Computed values

r2SCAN's bands fitted to HSE06's (with spin-orbit coupling) predicts that CuScSe2 [P3m1] (temperature: 600, bands: hse06, doping: 21) has an E_g used (HSE06+SOC, < 0 for band overlap) of 1.45 eV.